DFT results

Pt3Cu4 (space group R3m), -1.5% biaxial strain in the (10-10) plane; DFT (PBEsol); volume 13.0 Å3/atom
Sc5P4S (space group I4/mmm); DFT (PBEsol); wavenumber of the lowest-lying optical phonon at the Brillouin zone centre (negative if imaginary) 86.79 cm-1
CaCdAs (space group C2/m, #12); HISS; volume 25.9 Å3/atom
NiAlCl₆ (space group C2/m, #12), (100) plane strained biaxially by +4.5%, remaining dimensions unchanged; r²SCAN+rVV10; mean distance to the closest neighbouring atom 2.285 Å; shortest Ni–neighbor distance in the first coordination shell 2.237 Å; longest Ni bond length in the first coordination shell 2.391 Å
CuNbO3 (space group R-3); DFT (PBEsol) (remark: doubtful); hole conductivity effective mass (directional harmonic mean) 4.362 m0
Cu₄ZnCdSn₂S₈ (space group C2, #5), +1% (001) biaxial strain; PET-OMat-S (machine-learned potential); volume 21.3 Å3/atom
MgPtO₃ (space group P6₃22, #182); DFT (PBEsol); single-crystal elastic constant C13 65.55 GPa; single-crystal elastic constant C33 358.5 GPa; single-crystal elastic constant C44 17.80 GPa; Poisson's ratio νH in the Hill approximation 0.350; longitudinal sound velocity vl (polycrystalline) 4.685 km s⁻¹; isotropic aggregate VS 2.249 km s⁻¹
ordered Ga₀.₅Al₀.₅N (space group C2/m, #12); r2SCAN meta-GGA; D_calc 4.409 g cm⁻³; mean distance to the closest neighbouring atom 1.747 Å; unit-cell parameter a 11.31 Å; lattice constant b 3.117 Å; lattice constant c 5.397 Å; interaxial angle β in the conventional cell 99.14 °
ordered Hf₀.₂Ti₀.₈S₂ (space group P3̄m1, #164); HSE06+D3(BJ) (remark: doubtful: it includes the strain energy of another functional's geometry); E_f -1.59 eV atom⁻¹
WMnPd₄ (space group P4/mmm, #123); PET-OMat-S (machine-learned potential) (remark: not the ground state); volume 15.2 Å3/atom
TaPd (space group P4/nmm), -2% uniaxial strain along [100]; r2SCAN meta-GGA; lattice constant c 6.101 Å; D_calc 14.55 g cm⁻³; mean distance to the closest neighbouring atom 2.694 Å; shortest Ta–neighbor distance in the first coordination shell 2.694 Å; longest Ta bond length in the first coordination shell 3.333 Å; average strain perpendicular to the loading direction 0.863 %
LiScTe2 (space group Imm2); HSE06 hybrid DFT; calculated band gap 1.16 eV